Simulation summary

Compound & Space group & Case & Functional & Result \\
\hline
InB5AsSb5 & Cm & - & PET-OMAD-S (machine-learned potential) & K0 88 GPa \\
Sn2ZrSe6 & C2/m & - & LAK & harmonic mean of the directional hole effective masses 0.361 m_e \\
NbTaN2 & Pmm2 & +1% biaxial strain in the (001) plane & PET-OMat-S (machine-learned potential) & volume per atom 11.2 Å³/atom \\
CuW & P4/nmm & - & MS2 & D(E) averaged from about 0.2 eV below to about 0.2 eV above EF 0.547 states/eV per atom; mean magnitude of the group velocity on the Fermi surface 4.197 10⁵ m/s \\
Hf2SiN4 & Fd-3m & - & rSCAN & calculated electronic band gap 0.00 eV \\
Al2ScBiO6 & I-42m & at 16 GPa & BLYP & electron band mass 0.32 m_e \\
AlInS3 & P6_3/mmc & - & SevenNet-l3i5 (machine-learned potential) & GH 27.89 GPa; Young's modulus E in the Hill approximation 74.93 GPa; C11 112.7 GPa; C12 80.25 GPa; C13 50.47 GPa; C33 129.1 GPa \\
Ta2NiO6 & P-1 & +2% biaxial strain in the (001) plane & DFT (PBE) & total magnetic moment per atom 0.22 μ_B/atom \\
SnGe2O6 & C2 & -2% biaxial strain in the (010) plane & DFT (PBEsol) & calculated electronic band gap 2.47 eV \\
Nb3HfO8 & P-4m2 & at 12 GPa & DFT (PBE) & unit-cell parameter a 3.978 Å; c lattice constant 9.044 Å; crystal density 6.791 g cm⁻³; average nearest-neighbor distance 2.004 Å; mean distance between the niobium site and the 6 closest atoms 2.028 Å \\
TiHfO4 & Pnc2 & -1.2% biaxial strain in the (001) plane & DFT (PBEsol) & harmonic mean of the directional hole effective masses 1.232 m_e; E(ε) − E(0) 3.521 meV/atom; half-trace of the in-plane stress tensor (compression negative) -4.186 GPa \\
VNb & Cmmm & - & DFT (PBEsol) & volume per atom 15.3 Å³/atom \\